DFT results

r²SCAN predicts that the Zr3AuIn2(001) surface in P4/mmm, #123 (outermost layer Zr, subsurface In, Zr and Au and, on the other side, outermost layer In, subsurface Zr and Au) has an averaged surface energy E_surf of 1.86 J m-2 and a half the trace of the mean surface stress tensor (tensile positive) of 0.7 N/m. r²SCAN predicts that the NiNb3S6(10-11) surface in P6_322, #182 (outermost layer S, subsurface Nb, S, S, Nb, S and Ni and, on the other side, outermost layer S, subsurface Nb, S, S, Nb, S, S, Nb, S and Ni) has an averaged surface energy E_surf of 1.33 J m-2 and a half the trace of the mean surface stress tensor (tensile positive) of 0.5 N/m. r²SCAN predicts that the Co8Ge(110) surface in I4/mmm, #139 (outermost layer Co2Ge, subsurface 3 Co and, on the other side, outermost layer 3 Co, subsurface 3 Co) has an averaged surface energy E_surf of 1.96 J m-2 and a half the trace of the mean surface stress tensor (tensile positive) of 2.4 N/m. r²SCAN predicts that the CsCl-type YRh(100) surface (outermost layer Rh, subsurface Y and, on the other side, outermost layer Y, subsurface Rh) has an averaged surface energy E_surf of 2.00 J m-2 and a half the trace of the mean surface stress tensor (tensile positive) of -1.0 N/m. r²SCAN predicts that the EuNiGe2(010) surface in Cmcm, #63 (outermost layer Ge, subsurface Eu) has an averaged surface energy E_surf of 1.36 J m-2 and a half the trace of the mean surface stress tensor (tensile positive) of -0.3 N/m. r²SCAN gives the Mn3RhN antiperovskite(111) surface (outermost layer Mn3Rh, subsurface N and, on the other side, outermost layer N, subsurface Mn3Rh) an averaged surface energy E_surf of 1.91 J m-2 and a half the trace of the mean surface stress tensor (tensile positive) of 0.8 N/m. r²SCAN predicts that the Hf2GaSb3(101) surface in P-4m2, #115 (outermost layer half a plane of Sb, subsurface Sb and Ga and, on the other side, outermost layer half a plane of Sb, subsurface Sb and 2 Hf) has an averaged surface energy E_surf of 1.13 J m-2 and a half the trace of the mean surface stress tensor (tensile positive) of 1.2 N/m. r2SCAN+rVV10 predicts that the ordered HgTe0.2Se0.8(10-11) surface in P3m1, #156 (outermost layer Te, subsurface Hg, Te and Hg and, on the other side, outermost layer Se, subsurface Hg, Se and Hg) has an averaged surface energy E_surf of 0.31 J m-2 and a half the trace of the mean surface stress tensor (tensile positive) of 0.1 N/m. r²SCAN predicts that the (001) surface of FeCo3Ga4 in P4/mmm (ending in Fe over Ga and, on the other side, ending in Ga over Co, Ga, Co, Ga and Co) has an averaged surface energy E_surf of 2.18 J m-2 and a half the trace of the mean surface stress tensor (tensile positive) of 0.6 N/m. r2SCAN+U predicts that the MgCoP4O12(001) surface in C2/c, #15 (outermost layer O, subsurface O and O and, on the other side, outermost layer 2 O, subsurface O) has an averaged surface energy E_surf of 0.92 J m-2, a height of occupied surface states above the valence-band maximum (VBM) of 0.21 eV, a depth of empty surface states below the conduction band minimum of 0.17 eV and a half the trace of the mean surface stress tensor (tensile positive) of -0.2 N/m. r²SCAN gives the La2YB10O19(110) surface in C2, #5 (outermost layer O, subsurface O and La and, on the other side, outermost layer O, subsurface LaYBO2) an averaged surface energy E_surf of 0.80 J m-2 and a half the trace of the mean surface stress tensor (tensile positive) of 0.2 N/m. r²SCAN predicts that the Cr2VTe4(001) surface in C2/m, #12 (outermost layer half a plane of Cr, subsurface Te) has an averaged surface energy E_surf of 0.74 J m-2 and a half the trace of the mean surface stress tensor (tensile positive) of 0.2 N/m. r²SCAN predicts that the (10-10) surface of Ti5Ga4 in P63/mcm (ending in Ti over Ti and Ga and, on the other side, ending in TiGa2 over Ti) has an averaged surface energy E_surf of 1.78 J m-2 and a half the trace of the mean surface stress tensor (tensile positive) of 2.4 N/m. r²SCAN gives the (110) surface of CuBSeS in I212121 (ending in Se over CuB and, on the other side, ending in S over CuB) an averaged surface energy E_surf of 0.31 J m-2, a depth of empty surface states below the conduction band minimum of 0.51 eV and a half the trace of the mean surface stress tensor (tensile positive) of 1.5 N/m. r²SCAN gives the Cd4OS3(100) surface in Pmn2_1, #31 (outermost layer Cd2OS, subsurface Cd and, on the other side, outermost layer Cd, subsurface 2 S) an averaged surface energy E_surf of 0.49 J m-2 and a half the trace of the mean surface stress tensor (tensile positive) of 0.0 N/m. r²SCAN predicts that the Heusler ScNi2Al(100) surface (outermost layer 2 Ni, subsurface ScAl and, on the other side, outermost layer ScAl, subsurface 2 Ni) has an averaged surface energy E_surf of 2.13 J m-2 and a half the trace of the mean surface stress tensor (tensile positive) of 2.4 N/m. r²SCAN gives the MgAlON(110) surface in Pca2_1, #29 (outermost layer O, subsurface Mg and, on the other side, outermost layer AlN, subsurface MgO) an averaged surface energy E_surf of 1.93 J m-2, a height of occupied surface states above the valence-band maximum (VBM) of 0.34 eV, a depth of empty surface states below the conduction band minimum of 0.63 eV and a half the trace of the mean surface stress tensor (tensile positive) of -0.7 N/m. r2SCAN+rVV10 predicts that the C12H10MgO5S(010) surface in C2/c, #15 (outermost layer S, subsurface 2 O and, on the other side, outermost layer 2 H, subsurface C2H2) has an averaged surface energy E_surf of 0.26 J m-2, a height of occupied surface states above the valence-band maximum (VBM) of 0.45 eV, a depth of empty surface states below the conduction band minimum of 2.84 eV and a half the trace of the mean surface stress tensor (tensile positive) of 0.0 N/m. r²SCAN gives the LaScNi2Ga2(10-10) surface in P-3m1, #164 (outermost layer half a plane of LaSc, subsurface NiGa) an averaged surface energy E_surf of 1.60 J m-2 and a half the trace of the mean surface stress tensor (tensile positive) of 0.9 N/m. r²SCAN gives the (100) surface of CoNiSi4 in P4/mmm (ending in NiSi2 over CoSi2 and, on the other side, ending in CoSi2 over NiSi2) an averaged surface energy E_surf of 1.75 J m-2 and a half the trace of the mean surface stress tensor (tensile positive) of 3.5 N/m. r2SCAN+rVV10 gives the Cu2ZnSnTeSe3(001) surface in Cm, #8 (outermost layer half a plane of Cu, subsurface TeSe and, on the other side, outermost layer half a plane of Cu, subsurface 2 Se) an averaged surface energy E_surf of 0.46 J m-2 and a half the trace of the mean surface stress tensor (tensile positive) of 0.1 N/m. r²SCAN gives the MnNi5(001) surface in Cmmm, #65 (outermost layer MnNi2, subsurface 3 Ni and, on the other side, outermost layer 3 Ni, subsurface MnNi2) an averaged surface energy E_surf of 2.50 J m-2 and a half the trace of the mean surface stress tensor (tensile positive) of 1.8 N/m. r²SCAN predicts that the ordered Hf0.5Zr0.5Zn3(10-11) surface in P-6m2, #187 (outermost layer 2 Zn, subsurface ZrZn and, on the other side, outermost layer 2 Zn, subsurface HfZn) has an averaged surface energy E_surf of 1.65 J m-2 and a half the trace of the mean surface stress tensor (tensile positive) of 1.9 N/m. r²SCAN gives the Ca3Tl(111) surface in Fm-3m, #225 (outermost layer Ca, subsurface Ca and Tl and, on the other side, outermost layer Ca, subsurface Tl) an averaged surface energy E_surf of 0.47 J m-2 and a half the trace of the mean surface stress tensor (tensile positive) of 1.9 N/m. r²SCAN gives the (101) surface of Sr2NiReO6 in I4/m (ending in Ni over O and, on the other side, ending in O over SrO) an averaged surface energy E_surf of 0.93 J m-2 and a half the trace of the mean surface stress tensor (tensile positive) of -1.3 N/m. r²SCAN predicts that the (110) surface of Fe3Co in P4/mmm (ending in FeCo over 2 Fe and, on the other side, ending in 2 Fe over FeCo) has an averaged surface energy E_surf of 2.79 J m-2 and a half the trace of the mean surface stress tensor (tensile positive) of 1.9 N/m. r²SCAN gives the (100) surface of La2Fe2Si2C in C2/m (ending in FeSi over FeSi and, on the other side, ending in La over C) an averaged surface energy E_surf of 1.61 J m-2 and a half the trace of the mean surface stress tensor (tensile positive) of 0.3 N/m. r²SCAN gives the TiAu2Zn(111) surface in Fm-3m, #225 (outermost layer Zn, subsurface Au and, on the other side, outermost layer Au, subsurface Ti) an averaged surface energy E_surf of 1.39 J m-2 and a half the trace of the mean surface stress tensor (tensile positive) of 1.0 N/m. r²SCAN gives the Sm2Mn12P7(21-30) surface in P-6, #174 (outermost layer Mn, subsurface P (out of MnP), Mn, P, Mn, Mn (out of MnP), Mn and SmMnP and, on the other side, outermost layer Mn, subsurface P (out of MnP), Mn (out of MnP) and Mn) an averaged surface energy E_surf of 1.59 J m-2 and a half the trace of the mean surface stress tensor (tensile positive) of 0.3 N/m. r²SCAN predicts that the MnGa3(100) surface in P4_2/mnm, #136 (outermost layer 2 Ga, subsurface Mn and, on the other side, outermost layer Mn, subsurface 2 Ga) has an averaged surface energy E_surf of 1.20 J m-2 and a half the trace of the mean surface stress tensor (tensile positive) of 0.9 N/m. r²SCAN gives the (100) surface of Fe2Se3S in Pm (ending in Se over Fe) an averaged surface energy E_surf of 1.37 J m-2 and a half the trace of the mean surface stress tensor (tensile positive) of 1.6 N/m. r²SCAN gives the (105) surface of Ag3Ga2AlSe6 in I-4 (ending in Ag over Se, Ag, GaSe, Se, GaSe, Ag, Se, Ag and AlSe and, on the other side, ending in GaSe over Se, AlSe, Ag, Se, Ag, GaSe, Se and AlSe) an averaged surface energy E_surf of 0.40 J m-2, a height of occupied surface states above the valence-band maximum (VBM) of 0.20 eV and a half the trace of the mean surface stress tensor (tensile positive) of 0.3 N/m.